Computed values

With rev-vdW-DF2, we obtain for the reaction Ti(N(CH3)2)2Cl2* + SiH3* → Ti(N(CH3)2)2Cl* + SiH3Cl* on Si-terminated C49-TiSi2(021) (axes a < c < b) a breaking Ti-Cl bond distance at the TS of 4.18 Å, a chlorine-silicon distance in the activated complex (bond being formed) of 2.53 Å, a rigid-slab imaginary frequency at the first-order saddle point, given as a positive number of 128 cm-1, a net Bader charge of the adsorbate at the transition state of -0.95 e and a ZPVE correction to the forward barrier height of -0.01 eV.